| formula | space group | functional | result |
|---|---|---|---|
| Sr2Zn4AlGe3 | #115 | r²SCAN | electric field gradient Vzz at Sr 2.54 ×10²¹ V/m²; EFG asymmetry parameter η at the Sr site 0.72; Sr quadrupolar coupling magnitude 18.8 MHz; highest Sr NQR frequency 2.99 MHz; electric field gradient Vzz at Al -3.53 ×10²¹ V/m²; EFG asymmetry parameter η at the Al site 0.00 |
| CaZr2Zn3 | #123 | r²SCAN | electric field gradient Vzz at Ca -2.62 ×10²¹ V/m²; EFG asymmetry parameter η at the Ca site 0.00; Ca quadrupolar coupling magnitude 2.58 MHz; highest Ca NQR frequency 0.554 MHz; electric field gradient Vzz at Zr 4.75 ×10²¹ V/m²; EFG asymmetry parameter η at the Zr site 0.00 |
| Ta2Ni9Al | #123 | r²SCAN | electric field gradient Vzz at Ta 1.58 ×10²¹ V/m²; EFG asymmetry parameter η at the Ta site 0.00; Ta quadrupolar coupling magnitude 121 MHz; highest Ta NQR frequency 26.0 MHz; electric field gradient Vzz at Al -0.07 ×10²¹ V/m²; EFG asymmetry parameter η at the Al site 0.00 |
| FrTlCl2 | #166 | r²SCAN+rVV10 | electric field gradient Vzz at Fr -12.1 ×10²¹ V/m²; EFG asymmetry parameter η at the Fr site 0.00; electric field gradient Vzz at Tl 3.66 ×10²¹ V/m²; EFG asymmetry parameter η at the Tl site 0.00; electric field gradient Vzz at Cl -0.24 ×10²¹ V/m²; EFG asymmetry parameter η at the Cl site 0.00 |